crystal, symmetry, case, theory, remark, result
barium lead tin oxide (BaPbSn₂O₆), "P4/mmm, tetragonal", -, LAK, doubtful, orientationally averaged effective hole mass (harmonic average) 1.474 m₀
Zn₆S₅Se, "P3m1, trigonal", -2% (0001) biaxial strain, HSE06@PBE, -, calculated energy gap 2.69 eV
Sn2GeSi, Pmm2, -, DFT (PBE), -, lowest zone-center optical phonon frequency (negative if imaginary) 58.09 cm-1
titanium vanadium oxide (TiVO₄), "Pmc2₁, orthorhombic", "under biaxial strain of +2% in the (001) plane, other dimensions fixed", DFT (PBE), -, total magnetic moment per atom 0.17 μB per atom
AlB₂As₃, "P6̄m2, hexagonal", at 2 gigapascals, DFT-LDA, -, average DOS within approximately ±0.4 eV of the Fermi level 0.260 states/eV per atom
HfNbSi₂O₈, "P2, monoclinic", -, DFT (PBE), -, lattice parameter a 5.266 angstrom; b-axis length 5.361 angstrom; c lattice constant 5.312 angstrom; mass density 5.688 g cm⁻³; mean nearest-neighbor separation 1.837 angstrom; conventional unit-cell parameter β 117.5 deg
SnGeSeTe, Pmm2, +1.5% biaxial strain in the (001) plane, PET-MAD-S 1.6 (machine-learned potential), -, mean atomic volume 29.4 Å^3/atom
barium lanthanum aluminum oxide (Ba₂LaAl₃O₉), "P3̄m1, trigonal", -, DFT-LDA, doubtful, average DOS within approximately ±0.4 eV of the Fermi level 0.543 states/eV per atom
CsRbGe₂I₆, "Pm, monoclinic", -, PET-MAD-S 1.6 (machine-learned potential), -, bulk modulus K 8 GPa
W₂Re₂S₃Se₅, "P3m1, trigonal", -, PBE+D3(BJ), -, formation energy -0.44 eV per atom
B2NP, Cm, -1.2% uniaxial strain along [001], PBE+D3(BJ), -, lattice parameter a 5.737 angstrom; b-axis length 2.748 angstrom; c lattice constant 4.895 angstrom; mass density 2.911 g cm⁻³; mean nearest-neighbor separation 1.608 angstrom; shortest bond length from N to its first coordination sphere 1.509 angstrom
Ni₄GeSi₃, "Pm, monoclinic", -1.6% (001) biaxial strain, GFN1-xTB (tight binding), doubtful: it relaxed to a cell whose proportions differ from the given one's by over 8%, ΔE vs. the undeformed cell 3.288 meV/atom; ⟨σ∥⟩ (tension positive) -2.158 GPa
Hf₂Si₆C₇Ge, "P3m1, trigonal", -, optB88-vdW, doubtful: it includes the strain energy of another functional's geometry, formation energy -0.12 eV per atom
barium zirconium lead oxide (Ba₂ZrPbO₆), "Fm3̄m, cubic", +0.75% (111) biaxial strain, DFT (PBEsol), -, calculated direct band gap 2.289 eV
BaPbRu2O6, P4/mmm, -, MACE-MPA-0 (machine-learned potential), -, bulk modulus K 164 GPa
TiSiO₄, "I4̄, tetragonal", -, PW91, -, lowest zone-center optical phonon frequency (negative if imaginary) 41.59 cm-1